Crystal & System & Functional & Remark & Result \\
\hline
amorphous InGaZnO$_4$ & Ga atom (bonded to 4 O; 3.71 Å from the defect) at an O vacancy holding one H (charge +1; as H on metal; the missing O was bonded to 2 In and 1 Ga; nearest metals Ga at 1.8 Å, In at 2.2 Å, In at 3.0 Å, Ga at 3.7 Å and Ga at 3.7 Å) & r2SCAN & such values missed their lab check; a learned potential made the glass & quadrupole coupling C_Q of ⁷¹Ga -9.5 MHz; field-gradient asymmetry η 0.81 \\
amorphous Ga$_2$O$_3$ & Ga atom (bonded to 5 O; 2.37 Å from the defect) at an O vacancy (charge +2; the missing O was bonded to 3 Ga; nearest metals Ga at 1.8 Å, Ga at 2.2 Å, Ga at 2.4 Å, Ga at 2.4 Å and Ga at 3.2 Å) & LAK on r2SCAN geometries & such values missed their lab check; a learned potential made the glass; includes a lasting rearrangement of the glass & quadrupole coupling C_Q of ⁷¹Ga 23.5 MHz \\